DFT results

HSE06 with spin-orbit coupling run on NaB₁₅ in Imma, #74, at the r²SCAN equilibrium geometry finished: theoretical E_gap = 0.46 eV
PBE+D3 run on rutile chromium dioxide finished: theoretical E_gap = 0.00 eV